substrate-free TiO$_{2}$ film (tetragonal rutile, P42/mnm) with (100) orientation and 6 layers of cations, 2×2 cell, with 8 H2O taken up on each face per 54 Å² cell by r²SCAN on r²SCAN+rVV10 geometries (remark: not checked against measurements; these methods wrongly put other TiO2 phases below rutile) -> energy relative to the bulk rutile (P42/mnm) phase and free H2O at 0 K -278.4 meV per cation